{"compound": "AgMgIn₄Se₈", "space_group": "R3m", "method": "r2SCAN+rVV10", "shear modulus [GPa]": 9.9, "Young's modulus [GPa]": 28.1, "Poisson ratio": 0.42, "density [g/cm³]": 5.67, "hydrostatic bulk modulus [GPa]": 61.5, "universal anisotropy index": 0.95}
{"compound": "BaAg₂In₉", "space_group": "P6/mmm", "method": "r2SCAN", "electrons per atom (filled shells, Ba 5p)": 6.0, "band centre from the Fermi level (filled shells, Ba 5p) [eV]": -14.84, "electrons per atom (filled shells, Ag 4d)": 9.7, "band centre from the Fermi level (filled shells, Ag 4d) [eV]": -5.82, "electrons per atom (filled shells, In 5s)": 1.3, "band centre from the Fermi level (filled shells, In 5s) [eV]": -5.11}
{"compound": "Hf2GaN", "space_group": "R3m", "method": "r2SCAN", "plasma frequency [eV]": 4.40, "rms Fermi velocity [×10⁵ m/s]": 6.12, "resistivity times mean free path [×10⁻¹⁶ Ω m²]": 16.0, "lowest plasma frequency [eV]": 3.28, "highest plasma frequency [eV]": 4.86, "resistivity times mean free path along best axis [×10⁻¹⁶ Ω m²]": 13.6}
{"compound": "YPd₄Au₇", "space_group": "P-1", "method": "r2SCAN", "plasma frequency [eV]": 4.59, "rms Fermi velocity [×10⁵ m/s]": 6.54, "resistivity times mean free path [×10⁻¹⁶ Ω m²]": 16.4, "lowest plasma frequency [eV]": 4.35, "highest plasma frequency [eV]": 4.99, "resistivity times mean free path along best axis [×10⁻¹⁶ Ω m²]": 14.1}
{"compound": "Ba2CuScO4", "space_group": "P4/mmm", "method": "r2SCAN", "mean electron mass [electron masses]": 1.70}
{"compound": "Ti2VO4", "space_group": "Fdd2", "method": "r2SCAN+U", "mean Bader basin volume (Ti) [Å³]": 8.4, "mean Bader basin volume (V) [Å³]": 8.9, "mean Bader basin volume (O) [Å³]": 12.2}
{"compound": "Cs₂NbBr₅Cl", "space_group": "I4mm", "method": "HSE06", "theoretical band gap [eV]": 1.52}
{"compound": "TlMnSe2", "space_group": "R-3m", "method": "r2SCAN", "theoretical band gap [eV]": 0.00}
{"compound": "Ba₃CeS₇", "space_group": "Imm2", "method": "r2SCAN+rVV10", "mean electron mass [electron masses]": 34.00}
{"compound": "BaLaPt₂As₂", "space_group": "P-3m1", "method": "r2SCAN", "states at the Fermi level per eV per atom of its element (Ba 5d)": 0.094, "states at the Fermi level per eV per atom of its element (La 5d)": 0.17, "states at the Fermi level per eV per atom of its element (La 4f)": 0.044, "states at the Fermi level per eV per atom of its element (Pt 5d)": 0.19, "states at the Fermi level per eV per atom of its element (As 4s)": 0.018, "states at the Fermi level per eV per atom of its element (As 4p)": 0.23}
{"compound": "HfIrAl₂", "space_group": "Cmcm", "method": "r2SCAN", "states at Fermi level with spin-orbit coupling [per eV per atom]": 0.41, "cohesive energy with spin-orbit coupling [eV/atom]": 5.74}
{"compound": "Ta₆NbRu", "space_group": "I4/mmm", "method": "r2SCAN", "absorption of a small sphere in water (400 to 700 nm) [μm²/μm³]": 12, "absorption of a small sphere in water (700 to 1350 nm) [μm²/μm³]": 4.2}